{"formula": "Mn2NiSn3", "sg": "Cmmm", "xc": "PET-OMat-S (machine-learned potential)", "lowest zone-center optical phonon frequency (negative if imaginary) [1/cm]": 84.06}
{"formula": "RuCo2Al3", "sg": "P4/mmm", "xc": "SevenNet-l3i5 (machine-learned potential)", "formation energy per atom [eV per atom]": -0.66}
{"formula": "Cu2CdPbTe4", "sg": "I-42m", "xc": "hybrid DFT (HSE06)", "theoretical band-gap energy [eV]": 0.00}
{"formula": "La2NiCdO6", "sg": "R-3", "case": "on the lattice of La2NiZnO6", "xc": "hybrid DFT (HSE06)", "theoretical band-gap energy [eV]": 2.46}